DFT-r2SCAN run on sodium tin zirconium sulfide Na₂SnZrS₄ [P2/m] finished: average distance between S and its 6 nearest neighbours = 2.809 Å
DFT (LDA) run on ordered Rb₀.₈K₀.₂H [R3̄m] (remark: doubtful: it includes the strain energy of another functional's geometry) finished: enthalpy of formation = -0.28 eV/atom
DD-RSH-CAM run on Mg5Se3Te2 [Imm2] finished: calculated E_gap = 3.36 eV
PET-OMat-S (machine-learned potential) run on Mg3ZnSi2 [Pn-3m] finished: polycrystalline transverse sound velocity = 3.805 km/s, Debye temperature from elastic constants = 459.2 K
DFT-PBEsol run on strontium indium aluminum germanide SrInAlGe₂ [P3m1] finished: volume per atom = 24.4 Å³/atom
PBEsol0 run on montroydite (mercuric oxide) (remark: doubtful: it includes the strain energy of another functional's geometry) finished: ΔE (vs. P3221 phase) = -4.33 meV atom⁻¹
OFR2 run on Sr₂TiGeO₆ [Fm3̄m] (remark: doubtful) finished: electron effective mass = 1.56 m0
DFT-PBEsol run on Sc₄TiVPt₆ intermetallic [C2/m] finished: enthalpy of formation = -0.97 eV/atom